ωB97X-D3(BJ) predicts that gaseous Ti(C5Me5)H3⁻ (doublet, anion of: trihydrido(pentamethylcyclopentadienyl)titanium) has an unpaired spin population on each terminal H of the central Ti from Hirshfeld analysis of 0.01.